[r2SCAN] zinc-blende SiGe (space group F-43m), B on Ge's site next to P on Ge's site, an ordered alloy, charge 0 (remark: such values missed their lab check; one k-point can split like atoms by about 0.3 eV; the frozen core may make Si's shifts 10 to 20% too large): initial-state Si 2p binding-energy shift from the perfect crystal (one atom 1.2 Å from the defect's centre) = 0.47 eV, initial-state Si 2p binding-energy shift from the perfect crystal (mean over 2 atoms 2.8 Å from the defect's centre) = -0.07 eV, initial-state Si 2p binding-energy shift from the perfect crystal (mean over 2 atoms 3.1 Å from the defect's centre) = 0.49 eV, initial-state Si 2p binding-energy shift from the perfect crystal (one atom 3.8 Å from the defect's centre) = -0.03 eV, initial-state Si 2p binding-energy shift from the perfect crystal (one atom 4.1 Å from the defect's centre) = 0.58 eV
[r2SCAN] 4H-SiC (space group P63mc), F on C's site, 4H polytype, charge -1, on the C site with 4 Si at 1.88 to 1.90 Å (remark: such values missed their lab check; the frozen core may make Si's shifts 10 to 20% too large): initial-state Si 2p binding-energy shift from the perfect crystal (one atom 1.6 Å from the defect's centre) = 0.37 eV, initial-state Si 2p binding-energy shift from the perfect crystal (one atom 2.4 Å from the defect's centre, the lower in value of 2 sorts there) = -0.26 eV, initial-state Si 2p binding-energy shift from the perfect crystal (one atom 2.4 Å from the defect's centre, the higher in value of 2 sorts there) = -0.17 eV, initial-state Si 2p binding-energy shift from the perfect crystal (one atom 2.5 Å from the defect's centre) = -1.06 eV, initial-state Si 2p binding-energy shift from the perfect crystal (mean over 2 atoms 3.0 Å from the defect's centre) = -0.30 eV, initial-state Si 2p binding-energy shift from the perfect crystal (one atom 3.3 Å from the defect's centre) = -0.17 eV
[r2SCAN] Si2N2O (space group Cmc21), B on Si's site next to a vacancy of O, charge -1 (remark: such values missed their lab check; the frozen core may make Si's shifts 10 to 20% too large): initial-state Si 2p binding-energy shift from the perfect crystal (one atom 3.9 Å from the defect's centre) = -0.82 eV, initial-state Si 2p binding-energy shift from the perfect crystal (one atom 4.0 Å from the defect's centre) = -0.81 eV, initial-state Si 2p binding-energy shift from the perfect crystal (one atom 4.7 Å from the defect's centre) = -0.78 eV, initial-state Si 2p binding-energy shift from the perfect crystal (one atom 4.8 Å from the defect's centre) = -0.78 eV
[r2SCAN] elemental silicon, In(Si)–B(Si) complex, charge state 0 (remark: such values missed their lab check; the ground state's spin is unsure; one k-point can split like atoms by about 0.3 eV; the frozen core may make Si's shifts 10 to 20% too large): initial-state Si 2p binding-energy shift from the perfect crystal (one atom 4.6 Å from the defect's centre, the lower in value of 2 sorts there) = 0.01 eV, initial-state Si 2p binding-energy shift from the perfect crystal (mean over 2 atoms 4.6 Å from the defect's centre, the higher in value of 2 sorts there) = 0.07 eV
[r2SCAN] hafnon (hafnium(IV) silicate), point defect V(O), charge state 0 (remark: such values missed their lab check; the frozen core may make Si's shifts 10 to 20% too large): initial-state Si 2p binding-energy shift from the perfect crystal (one atom 1.4 Å from the defect's centre) = -0.54 eV, initial-state Si 2p binding-energy shift from the perfect crystal (one atom 3.3 Å from the defect's centre) = 0.04 eV, initial-state Si 2p binding-energy shift from the perfect crystal (one atom 3.9 Å from the defect's centre) = 0.17 eV
[r2SCAN] quartz (silicon(IV) oxide) (space group P3221), V(O)–S(O) complex, charge state 0 (remark: such values missed their lab check; the frozen core may make Si's shifts 10 to 20% too large): initial-state Si 2p binding-energy shift from the perfect crystal (one atom 1.3 Å from the defect's centre) = -0.25 eV, initial-state Si 2p binding-energy shift from the perfect crystal (one atom 2.5 Å from the defect's centre) = -0.20 eV, initial-state Si 2p binding-energy shift from the perfect crystal (one atom 3.2 Å from the defect's centre) = 0.15 eV, initial-state Si 2p binding-energy shift from the perfect crystal (one atom 4.4 Å from the defect's centre) = 0.11 eV
[r2SCAN] β-trisilicon tetranitride (space group P63/m), Si(N)–B(Si) complex, q = +2, N site (3 × Si, 1.73 Å) (remark: such values missed their lab check; the frozen core may make Si's shifts 10 to 20% too large): initial-state Si 2p binding-energy shift from the perfect crystal (one atom 3.2 Å from the defect's centre) = 0.99 eV, initial-state Si 2p binding-energy shift from the perfect crystal (one atom 3.4 Å from the defect's centre, the lower in value of 2 sorts there) = 0.81 eV, initial-state Si 2p binding-energy shift from the perfect crystal (one atom 3.4 Å from the defect's centre, the higher in value of 2 sorts there) = 0.93 eV, initial-state Si 2p binding-energy shift from the perfect crystal (one atom 3.8 Å from the defect's centre, the lower in value of 2 sorts there) = 1.33 eV, initial-state Si 2p binding-energy shift from the perfect crystal (one atom 3.8 Å from the defect's centre, the higher in value of 2 sorts there) = 1.41 eV